Computed values

When palmierite-type strontium orthovanadate is calculated with DFT-HSE06, the electronic contribution to the dielectric constant is 3.41, the lowest zone-centre optical mode frequency is -74 cm-1 and the maximum zone-center phonon frequency with LO-TO splitting is 1000 cm-1.
Measurements on MgSnO3 (phase not stated) find a thermal conductivity of 0.0808 W/(cm K) (321.7 K, bulk density 5.18 g/cm3, water absorption 0.26%). We ran DFT-r2SCAN on ilmenite-type MgSnO3 (R-3) (temperature: 300, grain: 20) and found that its κL along the highest-κ direction at 300 K (r2SCAN, BTE) is 14.19 W/(m·K), its isotopically pure average lattice thermal conductivity at 300 K (r2SCAN, BTE) is 14.34 W/(m·K), its fractional four-phonon contribution to the inverse lifetime of heat-carrying phonons at 300 K from Boltzmann transport theory at the r2SCAN level is 3.7 %, its thermal-conductivity-weighted median phonon mean free path at 300 K from r2SCAN BTE calculations is 96.7 nm, its κ_lat along the a axis at 300 K from the phonon Boltzmann equation in r2SCAN is 14.19 W/(m·K) and its component of the lattice thermal conductivity tensor along b at 300 K (DFT-r2SCAN, BTE) is 14.19 W/(m·K).
In experiments on As4S4 (P21/c), the formation enthalpy is -36 kJ/mol for AsS, or -0.187 eV/atom (α, realgar, 298.15 K). When realgar (As4S4) (P21/c) is calculated with r2SCAN+rVV10, the formation energy from the elements is -0.14 eV per atom.
We ran Boltzmann equation in PET-OMat, on a structure that the potential relaxed and DFT didn't on Mg6Ni5O12 (P3121) (temperature: 300) and found that its directionally averaged lattice contribution to the thermal conductivity at 300 K (MLFF + BTE) is 5.19 W/(m·K), its lattice thermal conductivity (LTC) along the highest-LTC direction, MLFF-based BTE, 300 K is 5.41 W/(m·K), its lowest directional lattice thermal conductivity at 300 K from the Boltzmann transport equation with a machine-learning interatomic potential is 4.75 W/(m·K), its κph anisotropy ratio (max/min, 300 K, MLFF + BTE) is 1.14, its κL,avg (300 K, isotopically pure, BTE, MLIP) is 5.25 W/(m·K) and its average phonon linewidth as a percentage of frequency at 300 K from a BTE calculation with a machine learning potential (MLP) is 2.56 %.
We ran DFT-r2SCAN on La2O (P4/mmm) and found that its calculated density is 7.05 g/cc, its energy above the convex hull of competing phases is 40 meV per atom, its cohesive energy is 5.57 eV per atom and its DOS(EF) is 0.99 per eV per atom.
Measurements on ZnO (P63mc) find a cohesive energy of 728.18 kJ/mol, or 3.7735 eV per atom (enthalpy of atomisation at 298.15 K). Measurements on ZnO (zincite, P63mc) find a density of 5.675 g/cm³ (298 K, theoretical, from X-ray diffraction). We ran DFT-r2SCAN on ZnO (P42/mnm) and found that its calculated density is 5.47 g/cc, its energy above the convex hull of competing phases is 33 meV per atom and its cohesive energy is 3.76 eV per atom.
When NaCl-type stannous telluride is calculated with r2SCAN+rVV10, the width of the spectral range with hyperbolic behavior is 0.00 eV, the CIELAB chroma is 7, the L* is 89, the redness (a*) is 7, the CIE 1976 colour parameter b* is 0.0 and the planar-surface αs is 30 %.
When calcite-type GaBO3 (R-3c) is calculated with DFT-r2SCAN, the direction-averaged CLTE at 300 K (full QHA with r2SCAN) is 6.2 ×10⁻⁶ K⁻¹, the fraction of the positive contribution to thermal expansion canceled by modes with negative Grüneisen parameters at 300 K (r2SCAN) is 0.00 % and the r2SCAN lattice thermal conductivity to linear CTE ratio κL/α at 300 K is 2.84 MW/m.